First-principles data

transition-state theory on optB88-vdW//r²SCAN+rVV10 gives the reaction [C5H7O2]* + Hf(OtBu)4 → OtBu* + [C5H7O2]Hf(OtBu)3 (Hf(OtBu)4 = tetrakis(tert-butoxo)hafnium) at a full inhibitor layer of acetylacetone (enol) (bound by Hacac + NH2* → C5H7O2* + NH3; 3.4 per nm²), less one molecule per cell, on amorphous Si3N4 with surface densities of 4.3 NH2 and 4.3 NH per nm² (1.16 nm² cell, gas at 10 Pa) (remark: not checked against measurements; crowded by its periodic images; from a constrained structure, not a true saddle; its edge-sharing tetrahedra may be unusually reactive; one patch of a glass that a learned potential made; the final products' energy is unknown; the slab has a lower form; with estimated vibrations) a lg(r_net / s⁻¹) per site, competing pathways excluded, T = 150 °C of -44.6, a lg(r_net / s⁻¹) per site, competing pathways excluded, T = 250 °C of -36.8 and a lg(r_net / s⁻¹) per site, competing pathways excluded, T = 350 °C of -32.0.
transition-state theory on rev-vdW-DF2//r²SCAN+rVV10 gives the reaction Hf(NMe2)4 → Hf(NMe2)3* + NMe2* (Hf(NMe2)4 = tetrakis(dimethylamido)hafnium) at a full inhibitor layer of butanethiol (bound by BuSH → C4H9S* + ½ H2; 5.9 per nm²) on Mo (110), bare (1.54 nm² cell, gas at 10 Pa) (remark: not checked against measurements; a surface atom is drawn up, over an unknown barrier; from a constrained structure, not a true saddle; the final products' energy is unknown; with estimated vibrations) a lg(r_net / s⁻¹) per site, competing pathways excluded, T = 150 °C of -89.9, a lg(r_net / s⁻¹) per site, competing pathways excluded, T = 250 °C of -73.9 and a lg(r_net / s⁻¹) per site, competing pathways excluded, T = 350 °C of -63.1.